Relaxed structures from a DFT study of Zr on Si's site at the Frank partial of interstitial type in Si (Fd-3m)

They can include metastable forms and reference structures, such as a clean host or a free molecule. Learned potentials proposed many of the starting structures, and made any amorphous part.

The defect in the dipole's cell (Si623Zr, charge -2), relaxed in r2SCAN:
624
Lattice="20.0514 -20.3168 -0.0005 20.2121 20.3168 -0.0013 0 0 15.3992" pbc="T T T"
Si 25.347 -12.404 0.018
Si 18.629 -9.76 0.018
Si 14.108 -9.131 0.004
Si 20.879 -9.023 0.036
Si 14.132 -6.743 0.042
Si 28.01 3.103 0
Si 25.57 6.785 0.023
Si 18.812 9.018 0.034
Si 21.062 9.765 0.011
Si 14.341 12.395 0.023
Si 25.364 -10.063 0.054
Si 27.651 -9.54 0.096
Si 27.648 -7.161 0.108
Si 20.906 -6.675 0.072
Si 29.917 -6.597 0.119
Si 23.184 -6.002 0.09
Si 16.366 -5.885 0.064
Si 23.231 -3.635 0.124
Si 16.387 -3.507 0.113
Si 25.509 -2.942 0.14
Si 11.808 -2.799 0.118
Si 18.663 -2.736 0.119
Si 25.53 -0.545 0.149
Si 21.048 2.743 0.111
Si 23.324 3.521 0.092
Si 16.46 3.605 0.131
Si 23.342 5.902 0.051
Si 16.504 5.979 0.093
Si 9.776 6.554 0.128
Si 18.784 6.667 0.069
Si 12.043 7.133 0.114
Si 12.043 9.512 0.097
Si 14.327 10.051 0.056
Si 29.938 -4.212 0.169
Si 18.718 -0.365 0.182
Si 20.993 0.371 0.173
Si 14.173 2.896 0.162
Si 9.756 4.16 0.174
Si 14.182 0.48 0.276
Si 11.922 -0.29 0.424
Zr 27.978 0.47 0.614
Si 8.298 -1.338 1.475
Si 6.01 -1.138 1.603
Si 31.348 1.391 1.587
Si 35.814 -1.939 1.75
Si 33.698 -1.106 1.681
Si 5.946 1.123 1.659
Si 33.644 1.16 1.653
Si 3.835 1.95 1.746
Si 37.789 1.982 1.75
Si 22.079 18.346 1.739
Si 19.726 -19.148 1.762
Si 17.54 -15.991 1.846
Si 6.404 -4.77 1.842
Si 8.52 -3.633 1.843
Si 31.181 3.705 1.85
Si 22.139 16.003 1.838
Si 19.93 19.157 1.761
Si 24.108 -16.067 1.873
Si 19.738 -15.205 1.861
Si 26.436 -13.259 1.943
Si 13.062 -13.176 1.877
Si 19.736 -12.873 1.901
Si 15.246 -12.211 1.895
Si 21.974 -12.152 1.92
Si 15.255 -9.853 1.929
Si 10.801 -9.547 1.896
Si 17.487 -9.01 1.947
Si 10.869 -7.178 1.89
Si 33.329 -4.738 1.911
Si 35.622 -4.244 1.877
Si 6.355 4.733 1.899
Si 33.301 4.813 1.851
Si 28.831 7.239 1.891
Si 22.213 9.025 1.939
Si 28.894 9.606 1.897
Si 24.441 9.884 1.918
Si 17.715 12.152 1.92
Si 24.453 12.242 1.885
Si 19.951 12.88 1.897
Si 26.638 13.22 1.866
Si 13.255 13.251 1.948
Si 19.943 15.212 1.858
Si 28.739 -10.453 2.026
Si 21.997 -9.817 1.958
Si 24.276 -9.198 1.981
Si 31.006 -7.518 2.036
Si 24.301 -6.837 2.013
Si 17.512 -6.648 1.986
Si 26.584 -6.224 2.037
Si 12.978 -6.005 1.972
Si 19.775 -5.884 2.001
Si 12.978 -3.576 2.034
Si 19.815 -3.519 2.039
Si 22.104 -2.799 2.05
Si 15.234 -2.723 2.045
Si 24.501 2.724 2.003
Si 19.896 3.526 2.032
Si 26.748 3.628 1.973
Si 19.929 5.89 1.995
Si 26.723 6.059 1.961
Si 13.113 6.202 2.042
Si 22.192 6.661 1.973
Si 15.394 6.824 2.015
Si 8.69 7.487 2.038
Si 15.418 9.187 1.982
Si 17.694 9.816 1.956
Si 10.958 10.425 2.025
Si 26.62 -3.822 2.067
Si 22.151 -0.422 2.095
Si 24.437 0.315 2.088
Si 17.578 0.425 2.113
Si 17.607 2.8 2.057
Si 10.793 3.153 2.134
Si 13.073 3.798 2.077
Si 28.925 -3.29 2.174
Si 15.314 -0.332 2.172
Si 10.877 0.719 2.425
Si 29.073 -0.933 2.576
Si 8.823 -0.067 3.338
Si 5.031 -1.931 3.55
Si 30.959 0.071 3.478
Si 7.145 1.593 3.58
Si 34.638 1.95 3.592
Si 20.743 -18.347 3.692
Si 32.608 -1.598 3.656
Si 2.875 -1.162 3.654
Si 36.822 -1.142 3.679
Si 2.831 1.151 3.671
Si 36.792 1.174 3.671
Si 18.912 18.355 3.688
Si 20.816 -16.003 3.782
Si 23.036 -15.269 3.801
Si 16.451 -15.219 3.779
Si 23.067 -12.956 3.842
Si 16.41 -12.895 3.816
Si 18.627 -12.096 3.831
Si 11.946 -10.209 3.823
Si 9.718 -6.528 3.806
Si 5.197 -4.22 3.758
Si 9.745 -4.144 3.792
Si 32.255 -3.882 3.84
Si 7.44 3.877 3.821
Si 29.952 4.191 3.792
Si 34.493 4.244 3.769
Si 29.978 6.576 3.808
Si 32.1 7.746 3.804
Si 25.596 9.177 3.849
Si 27.747 10.256 3.821
Si 21.067 12.108 3.825
Si 27.807 12.616 3.799
Si 23.282 12.915 3.807
Si 16.621 12.956 3.842
Si 23.238 15.238 3.768
Si 16.647 15.271 3.803
Si 18.863 16.01 3.779
Si 25.348 -12.403 3.869
Si 25.366 -10.061 3.905
Si 18.635 -9.754 3.869
Si 27.653 -9.535 3.947
Si 14.099 -9.14 3.857
Si 20.886 -9.014 3.886
Si 14.131 -6.749 3.894
Si 20.917 -6.662 3.922
Si 23.198 -5.981 3.94
Si 16.364 -5.886 3.914
Si 27.912 2.811 3.913
Si 23.339 3.511 3.928
Si 23.344 5.895 3.897
Si 16.505 5.979 3.941
Si 18.785 6.667 3.917
Si 25.566 6.787 3.882
Si 18.812 9.018 3.883
Si 12.043 9.512 3.949
Si 21.062 9.765 3.861
Si 14.328 10.05 3.906
Si 14.342 12.393 3.873
Si 27.658 -7.156 3.962
Si 29.936 -6.618 3.995
Si 23.247 -3.605 3.973
Si 16.387 -3.508 3.963
Si 25.535 -2.902 3.995
Si 11.807 -2.798 3.969
Si 18.664 -2.735 3.967
Si 18.725 -0.365 4.025
Si 21.003 0.37 4.012
Si 21.056 2.742 3.955
Si 14.173 2.896 4.011
Si 16.46 3.605 3.979
Si 9.755 4.16 4.024
Si 9.776 6.554 3.978
Si 12.043 7.133 3.964
Si 29.955 -4.244 4.058
Si 25.551 -0.481 4.067
Si 14.181 0.479 4.124
Si 27.83 0.263 4.222
Si 11.921 -0.29 4.273
Si 8.293 -1.337 5.326
Si 31.421 1.364 5.424
Si 6.005 -1.137 5.454
Si 5.941 1.123 5.51
Si 33.701 1.15 5.515
Si 19.731 -19.148 5.617
Si 35.874 -1.952 5.631
Si 33.777 -1.112 5.584
Si 3.828 1.95 5.599
Si 37.796 1.983 5.608
Si 22.076 18.348 5.588
Si 19.926 19.157 5.613
Si 24.107 -16.068 5.723
Si 17.544 -15.99 5.699
Si 19.741 -15.204 5.713
Si 13.056 -13.189 5.725
Si 15.241 -12.216 5.744
Si 10.796 -9.553 5.744
Si 10.871 -7.183 5.738
Si 6.403 -4.767 5.693
Si 35.633 -4.252 5.732
Si 8.519 -3.631 5.694
Si 31.173 3.667 5.698
Si 6.354 4.733 5.749
Si 33.288 4.8 5.701
Si 28.822 7.22 5.737
Si 28.896 9.59 5.741
Si 24.452 12.244 5.736
Si 19.951 12.88 5.746
Si 26.636 13.223 5.719
Si 19.943 15.213 5.708
Si 22.138 16.006 5.686
Si 26.435 -13.26 5.793
Si 19.739 -12.871 5.752
Si 21.976 -12.149 5.77
Si 15.254 -9.857 5.778
Si 22.001 -9.813 5.808
Si 24.279 -9.191 5.83
Si 17.486 -9.011 5.796
Si 17.512 -6.649 5.835
Si 12.976 -6.005 5.821
Si 33.339 -4.743 5.761
Si 26.73 3.583 5.842
Si 19.928 5.889 5.844
Si 26.726 6.022 5.799
Si 22.192 6.657 5.819
Si 22.213 9.023 5.787
Si 15.418 9.186 5.832
Si 17.694 9.816 5.805
Si 24.44 9.884 5.77
Si 17.715 12.152 5.769
Si 13.261 13.247 5.802
Si 28.74 -10.453 5.876
Si 31.014 -7.53 5.903
Si 24.306 -6.828 5.862
Si 26.588 -6.213 5.885
Si 19.775 -5.883 5.85
Si 26.626 -3.805 5.916
Si 12.979 -3.578 5.883
Si 19.814 -3.519 5.887
Si 22.102 -2.796 5.899
Si 15.233 -2.723 5.894
Si 22.142 -0.42 5.942
Si 24.477 2.729 5.868
Si 17.608 2.8 5.903
Si 19.898 3.525 5.877
Si 13.074 3.797 5.926
Si 13.114 6.2 5.891
Si 15.394 6.823 5.864
Si 8.69 7.486 5.888
Si 10.961 10.416 5.885
Si 28.905 -3.165 5.976
Si 15.314 -0.332 6.019
Si 24.414 0.335 5.973
Si 17.579 0.425 5.957
Si 10.793 3.153 5.983
Si 28.817 -0.718 6.276
Si 10.878 0.719 6.274
Si 8.824 -0.065 7.185
Si 30.848 0.063 7.25
Si 5.025 -1.927 7.402
Si 7.146 1.593 7.428
Si 32.534 -1.59 7.474
Si 2.865 -1.163 7.51
Si 2.825 1.15 7.527
Si 36.802 1.174 7.532
Si 34.652 1.951 7.459
Si 20.736 -18.347 7.552
Si 20.817 -16.004 7.633
Si 16.448 -15.219 7.629
Si 5.194 -4.216 7.607
Si 9.749 -4.146 7.639
Si 36.851 -1.141 7.556
Si 29.942 4.177 7.64
Si 34.489 4.244 7.619
Si 32.093 7.74 7.65
Si 27.811 12.61 7.644
Si 23.236 15.243 7.617
Si 18.868 16.008 7.633
Si 18.933 18.352 7.557
Si 23.036 -15.269 7.651
Si 23.068 -12.955 7.692
Si 16.409 -12.895 7.665
Si 25.349 -12.401 7.718
Si 18.626 -12.096 7.68
Si 11.944 -10.215 7.669
Si 18.634 -9.755 7.718
Si 14.096 -9.143 7.704
Si 20.886 -9.013 7.736
Si 14.13 -6.752 7.741
Si 9.719 -6.529 7.651
Si 32.251 -3.881 7.679
Si 7.44 3.877 7.67
Si 23.338 5.897 7.748
Si 29.973 6.563 7.651
Si 25.569 6.769 7.72
Si 18.81 9.019 7.732
Si 25.601 9.165 7.691
Si 21.06 9.765 7.708
Si 27.748 10.248 7.663
Si 21.065 12.108 7.674
Si 14.347 12.391 7.726
Si 23.277 12.922 7.653
Si 16.626 12.952 7.696
Si 16.652 15.267 7.658
Si 25.367 -10.058 7.753
Si 27.654 -9.532 7.795
Si 27.654 -7.15 7.808
Si 20.916 -6.663 7.772
Si 29.92 -6.572 7.826
Si 23.196 -5.98 7.789
Si 16.363 -5.887 7.763
Si 23.241 -3.604 7.823
Si 16.386 -3.509 7.811
Si 25.527 -2.898 7.847
Si 11.808 -2.797 7.817
Si 18.661 -2.737 7.816
Si 21.044 2.742 7.807
Si 27.889 2.816 7.793
Si 23.319 3.517 7.788
Si 16.462 3.605 7.827
Si 16.504 5.979 7.791
Si 9.777 6.552 7.827
Si 18.784 6.667 7.766
Si 12.045 7.127 7.815
Si 12.047 9.502 7.801
Si 14.33 10.048 7.757
Si 29.937 -4.171 7.869
Si 25.515 -0.477 7.944
Si 18.716 -0.366 7.872
Si 20.989 0.371 7.858
Si 14.174 2.896 7.859
Si 9.755 4.158 7.873
Si 14.182 0.48 7.972
Si 11.923 -0.289 8.121
Si 27.768 0.301 8.111
Si 8.297 -1.337 9.172
Si 31.36 1.35 9.235
Si 6.01 -1.137 9.302
Si 33.648 1.15 9.349
Si 33.714 -1.113 9.413
Si 5.946 1.123 9.36
Si 3.834 1.95 9.448
Si 19.721 -19.148 9.479
Si 17.542 -15.992 9.549
Si 6.404 -4.766 9.538
Si 8.521 -3.63 9.54
Si 35.826 -1.945 9.471
Si 37.783 1.98 9.477
Si 31.165 3.658 9.543
Si 33.281 4.796 9.549
Si 22.139 16.004 9.541
Si 22.077 18.347 9.452
Si 19.927 19.156 9.483
Si 24.109 -16.067 9.573
Si 19.74 -15.205 9.562
Si 26.436 -13.26 9.642
Si 13.053 -13.191 9.571
Si 19.737 -12.873 9.601
Si 15.238 -12.218 9.591
Si 21.975 -12.15 9.619
Si 15.252 -9.859 9.625
Si 10.796 -9.552 9.589
Si 17.484 -9.013 9.645
Si 10.871 -7.183 9.584
Si 33.335 -4.74 9.605
Si 35.628 -4.249 9.578
Si 6.355 4.733 9.598
Si 28.821 7.218 9.582
Si 22.211 9.026 9.635
Si 28.897 9.589 9.585
Si 24.436 9.892 9.603
Si 17.716 12.151 9.624
Si 24.451 12.248 9.576
Si 19.952 12.879 9.599
Si 26.636 13.224 9.56
Si 13.256 13.25 9.648
Si 19.944 15.212 9.562
Si 28.74 -10.454 9.723
Si 21.999 -9.815 9.657
Si 24.277 -9.193 9.679
Si 31.007 -7.519 9.727
Si 24.301 -6.831 9.711
Si 17.509 -6.651 9.683
Si 26.583 -6.217 9.734
Si 12.976 -6.005 9.668
Si 19.772 -5.885 9.699
Si 12.979 -3.577 9.731
Si 19.808 -3.522 9.737
Si 22.094 -2.798 9.75
Si 15.233 -2.723 9.743
Si 24.463 2.734 9.724
Si 19.893 3.527 9.731
Si 26.711 3.602 9.702
Si 19.926 5.891 9.693
Si 26.717 6.035 9.652
Si 13.115 6.198 9.743
Si 22.187 6.661 9.669
Si 15.395 6.822 9.715
Si 8.691 7.486 9.736
Si 15.419 9.185 9.684
Si 17.696 9.814 9.658
Si 10.958 10.423 9.722
Si 26.617 -3.81 9.763
Si 28.894 -3.163 9.824
Si 22.108 -0.422 9.794
Si 24.364 0.338 9.828
Si 17.574 0.425 9.806
Si 17.605 2.8 9.755
Si 10.794 3.152 9.832
Si 13.075 3.795 9.777
Si 15.312 -0.332 9.867
Si 28.799 -0.716 10.111
Si 10.88 0.718 10.123
Si 8.827 -0.068 11.035
Si 30.812 0.08 11.102
Si 5.038 -1.931 11.251
Si 32.496 -1.583 11.327
Si 7.15 1.593 11.278
Si 34.581 1.936 11.318
Si 20.747 -18.346 11.4
Si 2.883 -1.163 11.359
Si 36.797 -1.143 11.409
Si 2.834 1.15 11.375
Si 36.749 1.172 11.387
Si 18.893 18.355 11.409
Si 20.817 -16.003 11.483
Si 23.036 -15.269 11.501
Si 16.445 -15.224 11.476
Si 23.066 -12.956 11.541
Si 16.406 -12.899 11.512
Si 18.623 -12.1 11.528
Si 11.945 -10.21 11.513
Si 7.595 -7.699 11.489
Si 9.719 -6.526 11.496
Si 5.198 -4.221 11.457
Si 9.747 -4.143 11.487
Si 32.249 -3.881 11.525
Si 7.441 3.877 11.52
Si 29.943 4.181 11.486
Si 34.485 4.236 11.464
Si 29.978 6.569 11.496
Si 32.097 7.746 11.494
Si 25.589 9.194 11.529
Si 27.746 10.26 11.502
Si 21.068 12.107 11.525
Si 23.284 12.914 11.504
Si 16.62 12.956 11.546
Si 23.24 15.237 11.468
Si 16.644 15.272 11.508
Si 18.861 16.009 11.483
Si 25.348 -12.404 11.567
Si 25.364 -10.063 11.601
Si 18.631 -9.758 11.566
Si 27.651 -9.541 11.643
Si 14.098 -9.14 11.552
Si 20.883 -9.017 11.585
Si 14.13 -6.75 11.589
Si 20.911 -6.667 11.621
Si 23.19 -5.986 11.638
Si 16.362 -5.887 11.612
Si 27.875 2.837 11.643
Si 23.32 3.523 11.648
Si 23.335 5.906 11.598
Si 16.505 5.979 11.642
Si 18.785 6.666 11.618
Si 25.55 6.814 11.552
Si 18.812 9.017 11.584
Si 12.043 9.512 11.646
Si 21.063 9.765 11.56
Si 14.327 10.051 11.607
Si 14.341 12.395 11.575
Si 27.65 -7.163 11.652
Si 29.919 -6.601 11.661
Si 29.943 -4.217 11.684
Si 23.232 -3.611 11.673
Si 16.384 -3.509 11.661
Si 25.516 -2.908 11.694
Si 11.808 -2.797 11.666
Si 18.66 -2.737 11.667
Si 18.705 -0.366 11.724
Si 20.971 0.373 11.712
Si 21.043 2.745 11.66
Si 14.174 2.896 11.711
Si 16.46 3.604 11.679
Si 9.756 4.159 11.723
Si 9.777 6.554 11.677
Si 12.044 7.133 11.663
Si 25.466 -0.487 11.779
Si 14.184 0.479 11.824
Si 27.702 0.304 11.916
Si 11.924 -0.29 11.972
Si 8.301 -1.338 13.025
Si 31.261 1.322 13.148
Si 6.014 -1.139 13.153
Si 5.949 1.122 13.209
Si 33.569 1.15 13.223
Si 19.722 -19.148 13.317
Si 35.77 -1.934 13.335
Si 33.64 -1.11 13.292
Si 3.838 1.951 13.298
Si 37.783 1.98 13.307
Si 22.081 18.345 13.29
Si 19.932 19.156 13.315
Si 24.109 -16.066 13.423
Si 17.54 -15.992 13.396
Si 19.738 -15.206 13.411
Si 13.055 -13.188 13.415
Si 19.735 -12.874 13.45
Si 15.24 -12.218 13.439
Si 10.8 -9.545 13.435
Si 10.869 -7.176 13.432
Si 6.405 -4.77 13.391
Si 35.619 -4.244 13.429
Si 8.522 -3.633 13.391
Si 31.164 3.66 13.392
Si 6.356 4.733 13.448
Si 33.284 4.797 13.39
Si 28.829 7.246 13.421
Si 28.893 9.611 13.426
Si 24.454 12.243 13.434
Si 19.952 12.879 13.447
Si 26.639 13.22 13.414
Si 19.943 15.211 13.409
Si 22.139 16.002 13.388
Si 26.436 -13.26 13.492
Si 21.973 -12.153 13.469
Si 15.252 -9.857 13.473
Si 21.995 -9.818 13.507
Si 24.274 -9.2 13.528
Si 17.484 -9.014 13.494
Si 17.509 -6.651 13.533
Si 12.977 -6.004 13.517
Si 19.771 -5.886 13.55
Si 33.326 -4.735 13.458
Si 26.711 3.69 13.524
Si 19.928 5.89 13.546
Si 26.706 6.095 13.469
Si 22.19 6.663 13.523
Si 22.213 9.026 13.488
Si 15.418 9.186 13.532
Si 17.695 9.815 13.507
Si 24.442 9.884 13.465
Si 17.715 12.152 13.471
Si 13.251 13.254 13.499
Si 28.738 -10.454 13.574
Si 31.003 -7.518 13.58
Si 24.295 -6.839 13.56
Si 26.58 -6.236 13.58
Si 26.609 -3.834 13.609
Si 12.978 -3.576 13.581
Si 19.81 -3.522 13.588
Si 28.917 -3.249 13.635
Si 22.097 -2.799 13.603
Si 15.234 -2.723 13.594
Si 22.103 -0.419 13.639
Si 24.482 2.739 13.577
Si 17.605 2.8 13.607
Si 19.893 3.526 13.584
Si 13.074 3.797 13.627
Si 13.113 6.202 13.591
Si 15.394 6.823 13.564
Si 8.69 7.486 13.586
Si 10.957 10.424 13.573
Si 15.313 -0.332 13.722
Si 24.356 0.334 13.679
Si 17.578 0.425 13.663
Si 10.794 3.153 13.683
Si 28.548 -0.889 13.899
Si 10.881 0.719 13.974
Si 8.828 -0.068 14.887
Si 5.034 -1.931 15.099
Si 30.645 0.1 15.063
Si 7.151 1.593 15.128
Si 34.607 1.948 15.137
Si 20.745 -18.346 15.242
Si 32.394 -1.563 15.203
Si 2.877 -1.164 15.204
Si 36.826 -1.141 15.232
Si 2.832 1.15 15.221
Si 36.767 1.174 15.22
Si 18.914 18.353 15.24
Si 20.816 -16.003 15.331
Si 16.445 -15.222 15.325
Si 5.198 -4.221 15.307
Si 9.746 -4.146 15.34
Si 34.485 4.244 15.31
Si 30.025 4.341 15.334
Si 30.014 6.675 15.346
Si 32.132 7.787 15.347
Si 27.809 12.612 15.344
Si 23.239 15.238 15.318
Si 18.861 16.009 15.33
Si 23.036 -15.269 15.35
Si 23.065 -12.956 15.391
Si 16.405 -12.898 15.362
Si 18.622 -12.101 15.379
Si 11.954 -10.181 15.367
Si 9.72 -6.53 15.351
Si 32.242 -3.876 15.385
Si 7.441 3.877 15.37
Si 25.599 9.176 15.395
Si 27.752 10.251 15.363
Si 21.067 12.108 15.375
Si 23.282 12.915 15.356
Si 16.62 12.957 15.393
Si 16.643 15.273 15.355
